Computed values

Within DFT (r2SCAN), orthorhombic calcium manganate is found to have a weak magnetisation μ0M of 17.1 mT.
Within DFT (r2SCAN), 1T-zirconium(IV) sulfide is found to have a net magnetic moment of 0.0 μB/atom.
MoSiO5 (P4/n) was studied in r2SCAN+rVV10, where its net magnetic moment equals 0.0 μB/atom.
LaCuSiTe4 (Pnn2) was studied in r2SCAN+rVV10, where its formation energy equals -0.7 eV/atom.